First-principles data

At the r²SCAN+rVV10//rev-vdW-DF2 level, H2O2(ad) → 2 OH(ad) on Ir(111) (CO precoverage: 7.8 nm⁻²) (1.03 nm² cell) (remark: not checked against measurements) shows a ΔE_rxn (species adsorbed separately) of -2.33 eV.

At the r²SCAN + T-matrix and Boltzmann transport level, Cr at an interstitial site in gallium arsenide (charge +1, 5 unpaired electrons, no free-carrier scattering, 1e20 defects/cm³, 300 K, relaxation-time approximation) (remark: this method missed its lab check on dopants that give free carriers; the defect's scattering is probably a little low; leaves out scattering by the defect's spin or reorientation) shows a vibrational frequency below which modes carry 50% of the phonon heat flux of 1.4 THz and a phonon mean free path at 50% cumulative thermal conductivity of 180 nm.